Sc6Pt2O (space group P2_1/c, #14) by r²SCAN => minimum scandium–oxygen bond distance d_min 2.20 Å, minimum scandium–platinum bond distance d_min 2.73 Å
MnSb2O6Te (space group C2/c) by r²SCAN+U => minimum oxygen–tellurium bond distance d_min 1.89 Å, minimum antimony–oxygen bond distance d_min 2.01 Å, minimum manganese–oxygen bond distance d_min 2.05 Å
AgCrZrS4 (space group P2/m, #10) by r²SCAN => minimum chromium–sulfur bond distance d_min 2.46 Å, minimum zirconium–sulfur bond distance d_min 2.55 Å, minimum silver–sulfur bond distance d_min 2.64 Å
Te2Br (ditellurium bromide) (space group Pnma, #62) by r²SCAN+rVV10 => d_NN(Te–Te) 2.83 Å, minimum tellurium–bromine bond distance d_min 2.93 Å
SrEu(OH)2Br2 (space group Cm) by r²SCAN => minimum oxygen–hydrogen bond distance d_min 0.96 Å, minimum europium–oxygen bond distance d_min 2.44 Å, minimum strontium–oxygen bond distance d_min 2.45 Å, minimum hydrogen–bromine bond distance d_min 2.89 Å
CsPdPb2 (space group Cmcm) by r²SCAN => minimum palladium–lead bond distance d_min 2.84 Å, minimum cesium–palladium bond distance d_min 3.81 Å
C8H8BrClO (space group P2_1/c, #14) by r²SCAN+rVV10 => minimum carbon–hydrogen bond distance d_min 1.08 Å, minimum carbon–oxygen bond distance d_min 1.36 Å, d_NN(C–C) 1.38 Å, minimum carbon–chlorine bond distance d_min 1.74 Å, minimum carbon–bromine bond distance d_min 1.97 Å
LiLa2ScS5 (space group Cmc21) by r²SCAN => minimum lithium–sulfur bond distance d_min 2.30 Å, minimum scandium–sulfur bond distance d_min 2.47 Å, minimum lanthanum–sulfur bond distance d_min 2.89 Å
Ca8GaAl2 (space group C2/m, #12) by r²SCAN => minimum calcium–gallium bond distance d_min 3.13 Å, minimum calcium–aluminum bond distance d_min 3.14 Å
La12Ni6Al (space group Im-3, #204) by r²SCAN => d_NN(Ni–Ni) 2.57 Å, minimum lanthanum–nickel bond distance d_min 2.76 Å, minimum lanthanum–aluminum bond distance d_min 3.65 Å
Ba2PdPt3Sn4 (space group P-4m2) by r²SCAN => minimum palladium–tin bond distance d_min 2.70 Å, minimum platinum–tin bond distance d_min 2.70 Å, minimum barium–palladium bond distance d_min 3.55 Å
Pu2Cl3F (space group C2/m, #12) by r²SCAN+rVV10 => minimum plutonium–fluorine bond distance d_min 2.46 Å, minimum plutonium–chlorine bond distance d_min 2.82 Å
Ti4Ir5Cu (space group P4/mmm, #123) by r²SCAN => minimum titanium–iridium bond distance d_min 2.58 Å, minimum iridium–copper bond distance d_min 2.64 Å
Sr8Bi5S (space group I-4, #82) by r²SCAN+rVV10 => minimum strontium–sulfur bond distance d_min 3.13 Å, minimum strontium–bismuth bond distance d_min 3.31 Å
Ti5In2Ga (space group I4/mmm, #139) by r²SCAN => minimum titanium–gallium bond distance d_min 2.85 Å, d_NN(Ti–Ti) 2.85 Å, d_NN(In–In) 2.89 Å
Ba4CaPo5 (space group R-3m) by r²SCAN+rVV10 => minimum calcium–polonium bond distance d_min 3.34 Å, minimum barium–polonium bond distance d_min 3.55 Å
Y6BiS4 (space group Cmcm) by r²SCAN => minimum yttrium–sulfur bond distance d_min 2.69 Å, minimum yttrium–bismuth bond distance d_min 3.10 Å
Ca3GeS4 (space group Pmm2) by r²SCAN => minimum germanium–sulfur bond distance d_min 2.52 Å, minimum calcium–sulfur bond distance d_min 2.82 Å
CaYAgTe2Se (space group Cmcm, #63) by r²SCAN+rVV10 => minimum silver–selenium bond distance d_min 2.65 Å, minimum silver–tellurium bond distance d_min 2.75 Å, minimum yttrium–selenium bond distance d_min 2.97 Å, minimum calcium–selenium bond distance d_min 3.01 Å
YPd7Au4 (space group P-1, #2) by r²SCAN => minimum palladium–gold bond distance d_min 2.80 Å, minimum yttrium–palladium bond distance d_min 2.83 Å
Ti5Zn2Ga (space group I4/mmm, #139) by r²SCAN => minimum titanium–zinc bond distance d_min 2.79 Å, minimum titanium–gallium bond distance d_min 2.81 Å
Sr2Ag7 (space group Cmcm) by r²SCAN => d_NN(Ag–Ag) 2.80 Å, minimum strontium–silver bond distance d_min 3.24 Å
HgSe (mercury selenide) (space group P6_3/m, #176) by r²SCAN+rVV10 => minimum mercury–selenium bond distance d_min 2.55 Å
Ag2CoTi2S6 (space group C2/m, #12) by r²SCAN => minimum cobalt–sulfur bond distance d_min 2.28 Å, minimum silver–sulfur bond distance d_min 2.37 Å, minimum titanium–sulfur bond distance d_min 2.38 Å
ordered Li3Mg0.2Cd0.8 (space group P4/mmm, #123) by r²SCAN => minimum lithium–cadmium bond distance d_min 2.93 Å, d_NN(Li–Li) 2.94 Å, minimum lithium–magnesium bond distance d_min 3.02 Å
Sr2NiO3F (space group I4mm, #107) by r²SCAN+U => minimum nickel–oxygen bond distance d_min 1.91 Å, minimum strontium–fluorine bond distance d_min 2.46 Å, minimum strontium–oxygen bond distance d_min 2.52 Å
Ta2PdSe7 (space group C2/m, #12) by r²SCAN+rVV10 => minimum tantalum–selenium bond distance d_min 2.47 Å, minimum palladium–selenium bond distance d_min 2.50 Å, d_NN(Se–Se) 2.59 Å
HfRu2Zn (space group P4/mmm, #123) by r²SCAN => minimum hafnium–ruthenium bond distance d_min 2.70 Å, minimum ruthenium–zinc bond distance d_min 2.70 Å
AuCm3O6 (space group P-1) by r²SCAN => minimum gold–oxygen bond distance d_min 2.00 Å, d_NN(Cm–O) 2.28 Å
Hf2Rh3Ir3 (space group Pmmm, #47) by r²SCAN => minimum hafnium–rhodium bond distance d_min 2.77 Å, d_NN(Ir–Ir) 2.77 Å, minimum rhodium–iridium bond distance d_min 2.78 Å
YScGe (space group I4/mmm) by r²SCAN => minimum scandium–germanium bond distance d_min 2.90 Å, minimum yttrium–germanium bond distance d_min 3.03 Å
La3Pd2Au3 (space group Cmcm) by r²SCAN => minimum palladium–gold bond distance d_min 2.76 Å, minimum lanthanum–gold bond distance d_min 2.99 Å, minimum lanthanum–palladium bond distance d_min 3.06 Å